Task: estimate the HSE06 + spin-orbit coupling result for holes in YZnSn (P63/mmc).
Answer: Seebeck coefficient at 300 K and a carrier concentration of 1e+21 cm⁻³ -3 μV K⁻¹

Q: What does HSE06 + spin-orbit coupling give for hole carriers in 12R-Cs<sub>2</sub>NaAlF<sub>6</sub> (remark: The holes are so heavy that they may hop rather than move in bands, which the calculation assumes)?
A: The Seebeck coefficient at 300 K and a carrier concentration of 1e+18 cm⁻³ is 782 μV K⁻¹, the Seebeck coefficient at 300 K and a carrier concentration of 1e+19 cm⁻³ is 584 μV K⁻¹, the Seebeck coefficient at 300 K and a carrier concentration of 1e+20 cm⁻³ is 385 μV K⁻¹ and the Seebeck coefficient at 300 K and a carrier concentration of 1e+21 cm⁻³ is 185 μV K⁻¹.

Task: estimate the r²SCAN + spin-orbit coupling result for holes in hexagonal Ge2Sb2Te5 (P-3m1) (remark: The undoped crystal's own electrons and holes change the coefficient by 10 μV/K or more up to 10¹⁸ per cm³ at 300 K, up to 10¹⁹ at 600 K and up to 10²⁰ at 900 K, and the second set's often at heavier doping and lower temperature too. Those values hang on the gap, and on giving electrons and holes the same relaxation time. r2SCAN usually makes a gap too narrow. HSE06 gives these bands a gap of 0.25 eV).
Answer: Seebeck coefficient at 300 K and a carrier concentration of 1e+21 cm⁻³ 33 μV K⁻¹

Q: What does r²SCAN + spin-orbit coupling give for electrons in NaHgCl3 (Pnma)?
A: The Seebeck coefficient at 300 K and a carrier concentration of 1e+21 cm⁻³ is -19 μV K⁻¹.

Task: estimate the r²SCAN + spin-orbit coupling result for electrons as charge carriers in trigonal Sr<sub>5</sub>Nb<sub>4</sub>O<sub>15</sub> (P-3c1).
Answer: Seebeck coefficient at 300 K and a carrier concentration of 1e+18 cm⁻³ -584 μV K⁻¹, Seebeck coefficient at 300 K and a carrier concentration of 1e+19 cm⁻³ -388 μV K⁻¹, Seebeck coefficient at 300 K and a carrier concentration of 1e+20 cm⁻³ -217 μV K⁻¹ and Seebeck coefficient at 300 K and a carrier concentration of 1e+21 cm⁻³ -133 μV K⁻¹

Task: estimate the HSE06 + spin-orbit coupling result for hole carriers in trigonal Na<sub>2</sub>PdC<sub>2</sub> (P-3m1).
Answer: Seebeck coefficient at 300 K and a carrier concentration of 1e+18 cm⁻³ 647 μV K⁻¹, Seebeck coefficient at 300 K and a carrier concentration of 1e+19 cm⁻³ 450 μV K⁻¹, Seebeck coefficient at 300 K and a carrier concentration of 1e+20 cm⁻³ 263 μV K⁻¹ and Seebeck coefficient at 300 K and a carrier concentration of 1e+21 cm⁻³ 133 μV K⁻¹

Q: What does HSE06 + spin-orbit coupling give for electrons as charge carriers in cubic dizinc titanate (Fd-3m)?
A: The Seebeck coefficient at 300 K and a carrier concentration of 1e+18 cm⁻³ is -785 μV K⁻¹, the Seebeck coefficient at 300 K and a carrier concentration of 1e+19 cm⁻³ is -587 μV K⁻¹, the Seebeck coefficient at 300 K and a carrier concentration of 1e+20 cm⁻³ is -389 μV K⁻¹ and the Seebeck coefficient at 300 K and a carrier concentration of 1e+21 cm⁻³ is -196 μV K⁻¹.

Q: What does HSE06 + spin-orbit coupling give for holes in CuHg2BSe4 (I-4)?
A: The Seebeck coefficient at 300 K and a carrier concentration of 1e+18 cm⁻³ is 469 μV K⁻¹, the Seebeck coefficient at 300 K and a carrier concentration of 1e+19 cm⁻³ is 284 μV K⁻¹, the Seebeck coefficient at 300 K and a carrier concentration of 1e+20 cm⁻³ is 134 μV K⁻¹ and the Seebeck coefficient at 300 K and a carrier concentration of 1e+21 cm⁻³ is 59 μV K⁻¹.

Q: What does r²SCAN + spin-orbit coupling give for hole carriers in orthorhombic Rb<sub>2</sub>LiAlBi<sub>2</sub> (Ibam) (remark: The undoped crystal's own electrons and holes change the coefficient by 10 μV/K or more up to 10¹⁸ per cm³ at 600 K and up to 10¹⁹ at 900 K, and the second set's often at heavier doping and lower temperature too. Those values hang on the gap, and on giving electrons and holes the same relaxation time. r2SCAN usually makes a gap too narrow. HSE06 gives these bands a gap of 0.55 eV)?
A: The Seebeck coefficient at 300 K and a carrier concentration of 1e+21 cm⁻³ is 29 μV K⁻¹.

Task: estimate the HSE06 + spin-orbit coupling result for hole carriers in tetragonal Sr<sub>5</sub>Sn<sub>3</sub> (I4/mcm).
Answer: Seebeck coefficient at 300 K and a carrier concentration of 1e+18 cm⁻³ -6 μV K⁻¹ and Seebeck coefficient at 300 K and a carrier concentration of 1e+19 cm⁻³ 1 μV K⁻¹

Q: What does r²SCAN + spin-orbit coupling give for hole carriers in monoclinic ordered SnTe<sub>0.2</sub>S<sub>0.8</sub> (C2/m) (remark: The undoped crystal's own electrons and holes change the coefficient by 10 μV/K or more up to 10¹⁹ per cm³ at 300 K, up to 10¹⁹ at 600 K and up to 10²⁰ at 900 K, and the second set's often at heavier doping and lower temperature too. Those values hang on the gap, and on giving electrons and holes the same relaxation time. r2SCAN can close a real gap. HSE06 gives these bands no gap)?
A: The Seebeck coefficient at 300 K and a carrier concentration of 1e+18 cm⁻³ is 9 μV K⁻¹.

Q: What does HSE06 + spin-orbit coupling give for electrons as charge carriers in hexagonal Li<sub>2</sub>Sb (P-62c)?
A: The Seebeck coefficient at 300 K and a carrier concentration of 1e+18 cm⁻³ is 2 μV K⁻¹ and the Seebeck coefficient at 300 K and a carrier concentration of 1e+19 cm⁻³ is 2 μV K⁻¹.

Q: What does r²SCAN + spin-orbit coupling give for hole carriers in hexagonal SrCuSb (P6<sub>3</sub>/mmc) (remark: The undoped crystal's own electrons and holes change the coefficient by 10 μV/K or more up to 10¹⁹ per cm³ at 300 K, up to 10¹⁹ at 600 K and up to 10²⁰ at 900 K, and the second set's often at heavier doping and lower temperature too. Those values hang on the overlap, and on giving electrons and holes the same relaxation time. r2SCAN can close a real gap. HSE06 gives these bands a gap of 0.23 eV)?
A: The Seebeck coefficient at 300 K and a carrier concentration of 1e+18 cm⁻³ is 3 μV K⁻¹.

Q: What does HSE06 + spin-orbit coupling give for hole carriers in hexagonal ScInO<sub>3</sub> (P6<sub>3</sub>/mmc)?
A: The Seebeck coefficient at 300 K and a carrier concentration of 1e+18 cm⁻³ is 792 μV K⁻¹, the Seebeck coefficient at 300 K and a carrier concentration of 1e+19 cm⁻³ is 594 μV K⁻¹, the Seebeck coefficient at 300 K and a carrier concentration of 1e+20 cm⁻³ is 397 μV K⁻¹ and the Seebeck coefficient at 300 K and a carrier concentration of 1e+21 cm⁻³ is 214 μV K⁻¹.

Q: What does r²SCAN + spin-orbit coupling give for holes in HgS (P63/m) (remark: The undoped crystal's own electrons and holes change the coefficient by 10 μV/K or more up to 10¹⁸ per cm³ at 300 K, up to 10¹⁹ at 600 K and up to 10²⁰ at 900 K, and the second set's often at heavier doping and lower temperature too. Those values, of which some even have their sign reversed, hang on the gap, and on giving electrons and holes the same relaxation time. r2SCAN usually makes a gap too narrow. HSE06 gives these bands a gap of 0.67 eV)?
A: The Seebeck coefficient at 300 K and a carrier concentration of 1e+21 cm⁻³ is 8 μV K⁻¹.

Q: What does HSE06 + spin-orbit coupling give for electrons as charge carriers in cubic cesium calcium tribromide?
A: The Seebeck coefficient at 300 K and a carrier concentration of 1e+18 cm⁻³ is -354 μV K⁻¹, the Seebeck coefficient at 300 K and a carrier concentration of 1e+19 cm⁻³ is -168 μV K⁻¹ and the Seebeck coefficient at 300 K and a carrier concentration of 1e+20 cm⁻³ is -50 μV K⁻¹.

Q: What does HSE06 + spin-orbit coupling give for hole carriers in monoclinic ordered PbZr<sub>0.8</sub>Ti<sub>0.2</sub>O<sub>3</sub> (Cm)?
A: The Seebeck coefficient at 300 K and a carrier concentration of 1e+18 cm⁻³ is 510 μV K⁻¹, the Seebeck coefficient at 300 K and a carrier concentration of 1e+19 cm⁻³ is 316 μV K⁻¹, the Seebeck coefficient at 300 K and a carrier concentration of 1e+20 cm⁻³ is 152 μV K⁻¹ and the Seebeck coefficient at 300 K and a carrier concentration of 1e+21 cm⁻³ is 50 μV K⁻¹.

Q: What does HSE06 + spin-orbit coupling give for electrons as charge carriers in tetragonal HfGa<sub>2</sub> (I4<sub>1</sub>/amd)?
A: The Seebeck coefficient at 300 K and a carrier concentration of 1e+18 cm⁻³ is 3 μV K⁻¹, the Seebeck coefficient at 300 K and a carrier concentration of 1e+19 cm⁻³ is 3 μV K⁻¹ and the Seebeck coefficient at 300 K and a carrier concentration of 1e+20 cm⁻³ is 3 μV K⁻¹.

Task: estimate the r²SCAN + spin-orbit coupling result for electrons in SrY2Si3O10 (P-1).
Answer: Seebeck coefficient at 300 K and a carrier concentration of 1e+21 cm⁻³ 8 μV K⁻¹

Task: estimate the HSE06 + spin-orbit coupling result for hole carriers in rucklidgeite (PbBi<sub>2</sub>Te<sub>4</sub>).
Answer: Seebeck coefficient at 300 K and a carrier concentration of 1e+21 cm⁻³ 34 μV K⁻¹

Task: estimate the r²SCAN + spin-orbit coupling result for holes in Co2PdNb4Se12 (C2/m) (remark: The undoped crystal's own electrons and holes change the coefficient by 10 μV/K or more up to 10²⁰ per cm³ at 300 K, up to 10²¹ at 600 K and up to 10²¹ at 900 K, and the second set's often at heavier doping and lower temperature too. Those values, of which some even have their sign reversed, hang on the overlap, and on giving electrons and holes the same relaxation time. r2SCAN can close a real gap).
Answer: Seebeck coefficient at 300 K and a carrier concentration of 1e+20 cm⁻³ -5 μV K⁻¹

Q: What does r²SCAN + spin-orbit coupling give for holes in BaSiO3 (C2/c) (remark: The holes are so heavy that they may hop rather than move in bands, which the calculation assumes)?
A: The Seebeck coefficient at 300 K and a carrier concentration of 1e+21 cm⁻³ is 142 μV K⁻¹.

Task: estimate the r²SCAN + spin-orbit coupling result for hole carriers in triclinic C<sub>6</sub>H<sub>10</sub>N<sub>3</sub>O<sub>6</sub>PZn (P-1) (remark: The holes are so heavy that they may hop rather than move in bands, which the calculation assumes).
Answer: Seebeck coefficient at 300 K and a carrier concentration of 1e+21 cm⁻³ 141 μV K⁻¹

Task: estimate the HSE06 + spin-orbit coupling result for hole carriers in monoclinic BiInO<sub>4</sub> (P2/c).
Answer: Seebeck coefficient at 300 K and a carrier concentration of 1e+18 cm⁻³ 759 μV K⁻¹, Seebeck coefficient at 300 K and a carrier concentration of 1e+19 cm⁻³ 561 μV K⁻¹, Seebeck coefficient at 300 K and a carrier concentration of 1e+20 cm⁻³ 365 μV K⁻¹ and Seebeck coefficient at 300 K and a carrier concentration of 1e+21 cm⁻³ 182 μV K⁻¹